Computed values

crystal; case; functional; remark; result
polar orthorhombic (Pca21) ZrO2 with La on 12.5% of the cation sites and compensating vacancies on 3.12% of the O sites; clamped to the polar phase's (001) plane at 0% biaxial strain, in its own lowest orientation, one quasi-random Zr28La4O62 cell; r2SCAN+rVV10; the best-oriented polar phase is strongly distorted; "volume per cation site 35.21 Å³; mean in-plane stress (positive if tensile) 0.0 GPa"
bare β-Ga2O3(010); ordered monolayer of the carboxylic acid C9H18O2 (R-COOH → RCOO* + H*, R = octyl, H* on a surface anion); BEEF-vdW on rev-vdW-DF2 geometries; "not checked against measurements; the uncoated surface has a lower, rebuilt form; a small difference, which magnifies errors"; "reaction energy per added molecule (on going from 1.46 to 2.91 per nm², negative if favourable) -2.0 eV; reaction energy per added molecule (on going from 2.91 to 4.37 per nm², negative if favourable) -2.2 eV"
(0001)-oriented β-Si3N4 with 6.0 NH2 and 6.0 NH surface species per nm²; "band of the N-C stretch of CH2 bonded to C and N (mixed with the N-C stretch of CH3 bonded to N; the higher in wavenumber of 2 such; 3 modes per cell) at the reacting site after the step N-H* + Hf(NEtMe)4 → N-Hf(NEtMe)3* + HNEtMe, cell area 1.5 nm²"; rev-vdW-DF2; "not checked against measurements; the product may have lower forms"; infrared intensity (per cell, field normal to the surface) 10 km/mol
non-crystalline In–Ga–Zn oxide with [In]:[Ga]:[Zn] = 2:1:2; "O atom (bonded to 1 In and 2 Ga; 3.89 Å from the defect) at interstitial H (charge +1; as a hydroxyl; nearest metals Zn at 2.5 Å, Zn at 2.5 Å, Ga at 2.5 Å, In at 2.7 Å and In at 3.2 Å)"; HSE06 on r2SCAN geometries; "such values missed their lab check; a learned potential made the glass"; quadrupole coupling C_Q of ¹⁷O 5.87 MHz
amorphous In-Zn-O with In:Zn = 1:2; "Zn atom (neighbours O at 1.95, 1.96 and 2.02 Å; H at 1.62 Å; nearest metal Zn at 2.65 Å; 1.62 Å from the defect) at an O vacancy holding one H (charge -1; as H on metal; the missing O was bonded to 3 Zn; nearest metals Zn at 1.7 Å, Zn at 1.7 Å, Zn at 2.8 Å, Zn at 3.1 Å and In at 3.1 Å)"; HSE06 ΔSCF on r2SCAN geometries; "not checked against measurements; a learned potential made the glass; it may ionize in a larger cell; metals trap two of the electrons, and in HSE06 such forms are almost never as stable as charge +1; includes a lasting rearrangement of the glass; without the cell's charged background, about 0.2 eV higher per unit of positive charge"; core-level Zn 2p binding-energy shift (relative to its element's mean in the defect-free film) 0.21 eV
lanthanum and tantalum co-doped tetragonal-phase HfO2 (P42/nmc), at 6.25% and 6.25% of cation sites, respectively; in-plane lattice fixed to the polar phase's (001) plane at 0% biaxial strain, most stable orientation of this phase, one Hf28La2Ta2O64 special quasirandom structure; DFT (r2SCAN); "the same calculation in r2SCAN+rVV10 missed its lab check; the tetragonal cell is distorted, and is tetragonal only on average"; energy relative to the polar Pca21 film 38.8 meV per formula unit
silicon; tin–platinum defect pair (Sn(Si)–Pt(Si)), charge -1, spin 1/2, about C1 symmetry, nucleus: Pt with 3 Si at 2.31 Å and 1 Sn at 2.56 Å, part of the defect and with the most spin; PBEsol on HSE06 geometries; "not a gapped ground state in this method; sensitive to the k-mesh"; net spin on the atom (in its Voronoi cell) 0.094 electrons
single interstitial W atom in a-Ni50Zr50; relaxation started from the biggest holes in the network, averaged over sites; RPBE on r2SCAN geometries; "the same calculation in r2SCAN missed its lab check; a learned potential made the glass; single hops understate the barrier to diffusion"; barrier of the easiest single hop 1.13 eV
Na at an W site in a-WSi2; unweighted average over sites; RPBE on r2SCAN geometries; "not checked against measurements; a learned potential made the glass; the glass settled further at some sites"; substitution energy (against bulk Na and bulk W) 2.08 eV
AlP (F-43m) with Te on 1.56% of the P sites (3.8×10²⁰ cm⁻³); periodic array of neutral dopants, at the undoped r2SCAN lattice, no spin-orbit coupling; TASK on r2SCAN geometries; not checked against measurements; "shift of the valence band edge on doping (aligned at the host's cores) -0.020 eV; spectral weight kept by the valence band edge 99 %; share of the valence band edge on Te 1.3 %; shift of the conduction band edge on doping (aligned at the host's cores) -0.055 eV; spectral weight kept by the conduction band edge 99 %; share of the conduction band edge on Te 1.4 %"
Ge(100)(2×1)-I, one I atop each dimer atom; etch step (*Ge)2(*GeI)GeI + Br(g) → (*Ge)2GeIBr + *GeI• (Br• breaking the Ge-Ge dimer bond), 1.28 nm² surface cell; HSE06-D3(BJ)//r2SCAN+rVV10; "not checked against measurements; other bonds change too; without the halogen atom's spin-orbit coupling"; reaction energy (from the separated reactants to the product, at the best site found) -0.85 eV
clean AlSb(110); "reaction Ga(C2H5)3(g) → Ga(C2H5)2* + C2H5* (dissociative adsorption; Ga(C2H5)2 goes to the Sb atom and C2H5 to the Al atom) at two bonded surface atoms (bare Al and bare Sb), 1.61 nm² cell"; RPBE//r2SCAN+rVV10; r2SCAN+rVV10 missed its lab check on barriers; "activation barrier (from the adsorbed state) -0.04 eV; transition-state energy (relative to the separated reactants) 0.20 eV; reverse barrier 0.66 eV; overall barrier (largest rise from any state to a later one) 0.24 eV"